First-principles data

[r2SCAN] TaHfC₂ (C2/m, #12), constrained to the TaNbC₂ lattice: mean distance to the closest neighbouring atom = 2.218 angstrom, average Hf-site bond length (6 nearest neighbors) = 2.257 angstrom